Calculated properties

Within rev-vdW-DF2, atomic O on the Si-terminated TaSi2(10-12) surface (the most weakly bound atom of an adsorbed layer of 9.8 O atoms/nm² (10 per cell), with the others left on the surface, most stable site) (remark: metastable, as a structure with one of the layer's atoms under the surface lies lower) is found to have a smallest of the three oxygen vibration frequencies in the rigid-lattice approximation of 302 cm^-1, a second lowest of the three O normal-mode frequencies in a rigid host of 401 cm^-1 and a wavenumber ν̃ of the highest of three localised oxygen vibrations in a static lattice of 832 cm^-1.